## orthorhombic Cu2NiCo5 [Pmm2, orthorhombic], neutral cobalt-on-copper antisite (next to 10 Co and 2 Cu), 32-atom supercell
hybrid DFT (HSE06) results
remark: doubtful: the cells may be in different spin or electronic states, so their differences needn't come from the stated change
N(E) within ~0.4 eV of EF: 0.303 states/eV per atom
DOS spin polarization near EF: -25.36 %
total spin magnetic moment of the cell: 43.36 μB
max. atomic spin moment ms: 2.113 μB

## K2Li2SSe [P4mm], N substituting for S, 1 in 4
SevenNet-0 (machine-learned potential) results
substitution energy: 4.6 eV

## rhombohedral ZrHf3C2N2(11-20) surface [R3m, rhombohedral], 8.1-Å-thick slab
DFT (r2SCAN) results
specific surface energy: 3.3 J m⁻²

## monoclinic Ge4Si11C [Cm, monoclinic], neutral silicon vacancy (site 4 of 11), 32-atom supercell, elemental reference states
DFT (r2SCAN) results
remark: doubtful: it includes the strain energy of another functional's geometry
E_form: 2.9 eV

## cubic dicesium uranium hexabromide [Fm-3m, cubic]
rMS-RPBEl results
remark: doubtful: it includes the strain energy of another functional's geometry
formation energy: -1.5 eV/atom

## trigonal Ag2CaS2(11-20) surface [P-3m1, trigonal], 6.2-Å-thick slab
hybrid DFT (HSE06) results
calculated VBM–CBM gap: 2.0 eV

## orthorhombic Ru5Nb2Ta(100) surface [Pbam, orthorhombic], 13.5-Å-thick slab
hybrid DFT (HSE06) results
remark: doubtful: it includes the strain energy of another functional's geometry
specific surface energy: 3.2 J m⁻²

## tetragonal Sc5Se4S [I4/m, tetragonal]
r2SCAN+rVV10 results
remark: doubtful: the average over energy may be far from the value at the Fermi level itself, and can even change the other way
N(E) within ~0.4 eV of EF: 0.479 states/eV per atom

## AlNb2C MAX phase [P63/mmc, hexagonal]
vdW-DF-cx results
N(E) within ~0.4 eV of EF: 0.372 states/eV per atom

## tetragonal Cs2GeF2Cl4 [I4/mmm, tetragonal], aluminum dopant on a germanium site, 1 of 4 replaced
DFT (LDA) results
substitution energy: -1.9 eV

## Rh3CoGa4 [P4/mmm], (110) surface, 4.2 Å film
hybrid DFT (HSE06) results
magnetic moment: 0.2 Bohr magnetons per atom

## cubic HfYBa2O6 [Fm-3m, cubic], neutral yttrium-on-barium antisite, 40-atom supercell
vdW-DF2 results
N(E) within ~0.4 eV of EF: 0.726 states/eV per atom

## orthorhombic Cu2GeSe3 [Imm2]
DFT (LDA) results
N(E) within ~0.2 eV of EF: 0.145 states/eV per atom

## ScIn2AlN4 [Amm2], Cd substituting for Sc, 1 in 4
MACE-MPA-0 (machine-learned potential) results
substitution energy: 4.8 eV

## tetragonal Cu3Ag5 [P4/mmm, tetragonal], lithium dopant on a silver site (site 2 of 3), 1 of 20 replaced
DFT (r2SCAN) results
lattice parameter a: 2.861 Å
c-axis length: 14.68 Å
average distance from the dopant site to its 13 nearest neighbors: 2.826 Å
relative change in volume per atom: -0.695 %

## tetragonal Sn2Ca4N [I41/amd, tetragonal]
DFT (PBEsol) results
N(E) within ~0.4 eV of EF: 0.472 states/eV per atom

## tetragonal VHf4N4 [I4/m, tetragonal]
hybrid DFT (HSE06) results
calculated VBM–CBM gap: 0.0 eV

## Ga3AlAs4 [R3m]
HSE12s results
calculated maximum bandgap in the neighbourhood of the Fermi energy: 1.645 eV
calculated electronic gap between occupied and empty levels: 1.645 eV
experiment: Ga0.75Al0.25As (alloy, F-43m): band gap = 1.81 eV (film, 300 K, direct, reflectivity)

## orthorhombic silicon(IV) sulfide, tungsten dopant on a silicon site, 1 of 16 replaced
r2SCAN+rVV10 results
substitution energy: 2.8 eV

## β-MoB2 [R-3m], Al substituting for Mo, 1 in 8
DFT (r2SCAN) results
substitution energy: 1.6 eV

## YbOBr [P4/nmm], I substituting for Br, 1 in 8
r2SCAN+D3(BJ) results
remark: doubtful
c-axis length: 8.581 Å

## monoclinic SnTi2In3O6 [C2/m, monoclinic]
DFT (PBEsol) results
mean atomic volume: 15 Å³ per atom

## trigonal TiHf3Se4Te4 [P3m1, trigonal], bismuth dopant on a selenium site (site 3 of 4), 1 of 12 replaced
r2SCAN+D3(BJ) results
N(E) within ~0.4 eV of EF: 0.337 states/eV per atom

## triclinic BaSi7P10 [P1, triclinic], selenium dopant on a phosphorus site (site 3 of 10), 1 of 20 replaced
DFT (r2SCAN) results
lattice parameter a: 6.211 Å
b lattice parameter: 8.109 Å
c-axis length: 8.228 Å
average distance from the dopant site to its 3 nearest neighbors: 2.432 Å
relative change in volume per atom: 0.178 %